First-principles data

## tetragonal Hf₂Au (#139), r2SCAN-relaxed structure
LAK results
a-axis ρ₀λ figure of merit in the constant-mean-free-path approximation: 19.1 ×10⁻¹⁶ Ω m²
resistivity–mean free path product for transport along c, constant-λ approximation: 35.8 ×10⁻¹⁶ Ω m²
ρλ product (constant mean free path, from the direction-averaged conductivity): 22.6 ×10⁻¹⁶ Ω m²

## Zr2Au (I4/mmm), r2SCAN structure
HSE06 hybrid DFT results
remark: the lattice has imaginary phonons at 295 K in one or more functionals
a-axis ρ₀λ figure of merit in the constant-mean-free-path approximation: 19.0 ×10⁻¹⁶ Ω m²
resistivity–mean free path product for transport along c, constant-λ approximation: 25.8 ×10⁻¹⁶ Ω m²
ρλ product (constant mean free path, from the direction-averaged conductivity): 20.8 ×10⁻¹⁶ Ω m²

## tetragonal BaMg₄Ge₃ (#123), r2SCAN-relaxed structure
HSE06 hybrid DFT results
remark: its Fermi surface is small, so slight doping could change this greatly
a-axis ρ₀λ figure of merit in the constant-mean-free-path approximation: 219 ×10⁻¹⁶ Ω m²
resistivity–mean free path product for transport along c, constant-λ approximation: 256 ×10⁻¹⁶ Ω m²
ρλ product (constant mean free path, from the direction-averaged conductivity): 230 ×10⁻¹⁶ Ω m²

## orthorhombic ScGe (#63)
r2SCAN meta-GGA results
remark: not checked against measurements
a-axis ρ₀λ figure of merit in the constant-mean-free-path approximation: 50.4 ×10⁻¹⁶ Ω m²
product of bulk resistivity and electron mean free path for current along b, with constant mean free path: 29.5 ×10⁻¹⁶ Ω m²
resistivity–mean free path product for transport along c, constant-λ approximation: 7.40 ×10⁻¹⁶ Ω m²
ρλ averaged over directions at constant λ: 15.9 ×10⁻¹⁶ Ω m²

## cubic Li (#229)
DFT (PBEsol) results
remark: not checked against measurements
resistivity–mean free path product, constant-λ approximation: 9.41 ×10⁻¹⁶ Ω m²

## PdBi (Cmc21), r2SCAN structure, axes b < a < c
r2SCAN meta-GGA results
a-axis ρ₀λ figure of merit in the constant-mean-free-path approximation: 14.5 ×10⁻¹⁶ Ω m²
product of bulk resistivity and electron mean free path for current along b, with constant mean free path: 14.3 ×10⁻¹⁶ Ω m²
resistivity–mean free path product for transport along c, constant-λ approximation: 15.6 ×10⁻¹⁶ Ω m²
ρλ product (constant mean free path, from the direction-averaged conductivity): 14.8 ×10⁻¹⁶ Ω m²

## B20 PtGa, r2SCAN-relaxed structure
HSE06 hybrid DFT results
resistivity–mean free path product, constant-λ approximation: 26.7 ×10⁻¹⁶ Ω m²

## CsCl-type MgRh (#221), r2SCAN-relaxed structure
r2SCAN meta-GGA results
resistivity–mean free path product, constant-λ approximation: 7.73 ×10⁻¹⁶ Ω m²

## cubic Sc₃TlB (#221), r2SCAN-relaxed structure
r2SCAN meta-GGA results
resistivity–mean free path product, constant-λ approximation: 19.0 ×10⁻¹⁶ Ω m²

## tetragonal Ca₅Ag₃ (#140), r2SCAN-relaxed structure
r2SCAN meta-GGA results
a-axis ρ₀λ figure of merit in the constant-mean-free-path approximation: 19.9 ×10⁻¹⁶ Ω m²
resistivity–mean free path product for transport along c, constant-λ approximation: 23.2 ×10⁻¹⁶ Ω m²
ρλ product (constant mean free path, from the direction-averaged conductivity): 20.9 ×10⁻¹⁶ Ω m²

## LaAu (Pnma), r2SCAN structure, axes b < c < a
HSE06 hybrid DFT results
a-axis ρ₀λ figure of merit in the constant-mean-free-path approximation: 27.4 ×10⁻¹⁶ Ω m²
product of bulk resistivity and electron mean free path for current along b, with constant mean free path: 31.4 ×10⁻¹⁶ Ω m²
resistivity–mean free path product for transport along c, constant-λ approximation: 24.0 ×10⁻¹⁶ Ω m²
ρλ product (constant mean free path, from the direction-averaged conductivity): 27.3 ×10⁻¹⁶ Ω m²

## delta-AuSn (P63/mmc), r2SCAN structure
r²SCAN + SOC results
a-axis ρ₀λ figure of merit in the constant-mean-free-path approximation: 10.8 ×10⁻¹⁶ Ω m²
resistivity–mean free path product for transport along c, constant-λ approximation: 13.2 ×10⁻¹⁶ Ω m²
ρλ product (constant mean free path, from the direction-averaged conductivity): 11.5 ×10⁻¹⁶ Ω m²

## monoclinic Ni₁₃In₉ (#12), r²SCAN geometry, b < c < a setting
r2SCAN meta-GGA results
ρλ product (constant mean free path, from the direction-averaged conductivity): 17.1 ×10⁻¹⁶ Ω m²

## hexagonal YNi₃Ga₂ (#191), r2SCAN-relaxed structure
HSE06 hybrid DFT results
a-axis ρ₀λ figure of merit in the constant-mean-free-path approximation: 40.6 ×10⁻¹⁶ Ω m²
resistivity–mean free path product for transport along c, constant-λ approximation: 6.69 ×10⁻¹⁶ Ω m²
ρλ product (constant mean free path, from the direction-averaged conductivity): 15.1 ×10⁻¹⁶ Ω m²

## tetragonal Al₄Ca (#139)
RPBE results
remark: not checked against measurements
a-axis ρ₀λ figure of merit in the constant-mean-free-path approximation: 14.7 ×10⁻¹⁶ Ω m²
resistivity–mean free path product for transport along c, constant-λ approximation: 37.7 ×10⁻¹⁶ Ω m²
ρλ averaged over directions at constant λ: 18.5 ×10⁻¹⁶ Ω m²

## hexagonal NaPt₃B (#191), r2SCAN-relaxed structure
r²SCAN + SOC results
a-axis ρ₀λ figure of merit in the constant-mean-free-path approximation: 14.4 ×10⁻¹⁶ Ω m²
resistivity–mean free path product for transport along c, constant-λ approximation: 12.9 ×10⁻¹⁶ Ω m²
ρλ product (constant mean free path, from the direction-averaged conductivity): 13.9 ×10⁻¹⁶ Ω m²

## cubic Pd₃In (#221)
TASK results
remark: not checked against measurements
resistivity–mean free path product, constant-λ approximation: 10.3 ×10⁻¹⁶ Ω m²

## tetragonal BaPtSn₃ (#107), r2SCAN-relaxed structure
LAK results
a-axis ρ₀λ figure of merit in the constant-mean-free-path approximation: 19.6 ×10⁻¹⁶ Ω m²
resistivity–mean free path product for transport along c, constant-λ approximation: 26.0 ×10⁻¹⁶ Ω m²
ρλ product (constant mean free path, from the direction-averaged conductivity): 21.4 ×10⁻¹⁶ Ω m²

## ScRu6P4 (P-6m2), r2SCAN structure
r2SCAN meta-GGA results
a-axis ρ₀λ figure of merit in the constant-mean-free-path approximation: 43.4 ×10⁻¹⁶ Ω m²
resistivity–mean free path product for transport along c, constant-λ approximation: 9.71 ×10⁻¹⁶ Ω m²
ρλ product (constant mean free path, from the direction-averaged conductivity): 20.1 ×10⁻¹⁶ Ω m²

## YNi4B (P6/mmm), r2SCAN structure
r²SCAN + SOC results
a-axis ρ₀λ figure of merit in the constant-mean-free-path approximation: 24.9 ×10⁻¹⁶ Ω m²
resistivity–mean free path product for transport along c, constant-λ approximation: 9.27 ×10⁻¹⁶ Ω m²
ρλ product (constant mean free path, from the direction-averaged conductivity): 15.9 ×10⁻¹⁶ Ω m²

## Heusler Ni₂HfAl
LAK results
remark: not checked against measurements
resistivity–mean free path product, constant-λ approximation: 9.76 ×10⁻¹⁶ Ω m²

## Li2PtGa (F-43m), r2SCAN structure
LAK results
resistivity–mean free path product, constant-λ approximation: 8.59 ×10⁻¹⁶ Ω m²

## Th3P4-type La₃Se₄, r2SCAN-relaxed structure
r²SCAN + SOC results
remark: without dispersion, so weakly bound layers or chains may lie too far apart
resistivity–mean free path product, constant-λ approximation: 26.2 ×10⁻¹⁶ Ω m²

## orthorhombic V₃B₄ (#71)
LAK results
remark: not checked against measurements
a-axis ρ₀λ figure of merit in the constant-mean-free-path approximation: 8.08 ×10⁻¹⁶ Ω m²
product of bulk resistivity and electron mean free path for current along b, with constant mean free path: 10.1 ×10⁻¹⁶ Ω m²
resistivity–mean free path product for transport along c, constant-λ approximation: 10.5 ×10⁻¹⁶ Ω m²
ρλ averaged over directions at constant λ: 9.44 ×10⁻¹⁶ Ω m²

## Ga (Cmcm), r2SCAN structure, axes a < c < b
HSE06 hybrid DFT results
remark: the lattice has imaginary phonons at 295 K in one or more functionals
a-axis ρ₀λ figure of merit in the constant-mean-free-path approximation: 8.17 ×10⁻¹⁶ Ω m²
product of bulk resistivity and electron mean free path for current along b, with constant mean free path: 8.11 ×10⁻¹⁶ Ω m²
resistivity–mean free path product for transport along c, constant-λ approximation: 5.58 ×10⁻¹⁶ Ω m²
ρλ product (constant mean free path, from the direction-averaged conductivity): 7.06 ×10⁻¹⁶ Ω m²

## tetragonal TaTe₄ (#124), r2SCAN-relaxed structure
r²SCAN + SOC results
remark: without dispersion, so weakly bound layers or chains may lie too far apart
a-axis ρ₀λ figure of merit in the constant-mean-free-path approximation: 71.1 ×10⁻¹⁶ Ω m²
resistivity–mean free path product for transport along c, constant-λ approximation: 23.7 ×10⁻¹⁶ Ω m²
ρλ product (constant mean free path, from the direction-averaged conductivity): 42.7 ×10⁻¹⁶ Ω m²

## orthorhombic Cu₂SnTe₃ (#44), r²SCAN geometry, a < c < b setting
r²SCAN + SOC results
remark: without dispersion, so weakly bound layers or chains may lie too far apart; its Fermi surface is small, so slight doping could change this greatly; it has a gap, or nearly one, in some functional, so may be no metal
a-axis ρ₀λ figure of merit in the constant-mean-free-path approximation: 171 ×10⁻¹⁶ Ω m²
product of bulk resistivity and electron mean free path for current along b, with constant mean free path: 314 ×10⁻¹⁶ Ω m²
resistivity–mean free path product for transport along c, constant-λ approximation: 232 ×10⁻¹⁶ Ω m²
ρλ product (constant mean free path, from the direction-averaged conductivity): 225 ×10⁻¹⁶ Ω m²

## tetragonal LuZn₁₂ (#139), r2SCAN-relaxed structure
r²SCAN + SOC results
a-axis ρ₀λ figure of merit in the constant-mean-free-path approximation: 19.7 ×10⁻¹⁶ Ω m²
resistivity–mean free path product for transport along c, constant-λ approximation: 11.0 ×10⁻¹⁶ Ω m²
ρλ product (constant mean free path, from the direction-averaged conductivity): 15.6 ×10⁻¹⁶ Ω m²

## hexagonal LuAuAl (#189), r2SCAN-relaxed structure
HSE06 hybrid DFT results
a-axis ρ₀λ figure of merit in the constant-mean-free-path approximation: 22.4 ×10⁻¹⁶ Ω m²
resistivity–mean free path product for transport along c, constant-λ approximation: 10.8 ×10⁻¹⁶ Ω m²
ρλ product (constant mean free path, from the direction-averaged conductivity): 16.5 ×10⁻¹⁶ Ω m²

## B1 ScSe, r2SCAN-relaxed structure
LAK results
remark: the lattice has imaginary phonons at 295 K in one or more functionals
resistivity–mean free path product, constant-λ approximation: 9.59 ×10⁻¹⁶ Ω m²

## tetragonal SrRu₂P₂ (#139), r2SCAN-relaxed structure
HSE06 hybrid DFT results
a-axis ρ₀λ figure of merit in the constant-mean-free-path approximation: 21.8 ×10⁻¹⁶ Ω m²
resistivity–mean free path product for transport along c, constant-λ approximation: 24.3 ×10⁻¹⁶ Ω m²
ρλ product (constant mean free path, from the direction-averaged conductivity): 22.6 ×10⁻¹⁶ Ω m²

## SrSnP (P4/nmm), r2SCAN structure
HSE06 hybrid DFT results
remark: without dispersion, so weakly bound layers or chains may lie too far apart
a-axis ρ₀λ figure of merit in the constant-mean-free-path approximation: 19.3 ×10⁻¹⁶ Ω m²
resistivity–mean free path product for transport along c, constant-λ approximation: 100 ×10⁻¹⁶ Ω m²
ρλ product (constant mean free path, from the direction-averaged conductivity): 26.4 ×10⁻¹⁶ Ω m²